First-principles data

| Compound | Symmetry | Functional | Mean density of states in a window of roughly ±0.4 eV centred on E_F [states/eV per atom] |
|---|---|---|---|
| SnPt2S2Te3Se | Cm, No. 8 | DFT-LDA | 0.240 |